{"formula": "Bi₄Se₄IBr₃", "sg": "Pm", "xc": "rev-vdW-DF2", "remark": "doubtful: the cell and its end members may not have kept one structure", "energy relative to the composition-weighted average of BiSeI and BiSeBr in their Pnma forms [meV per atom]": 2.959}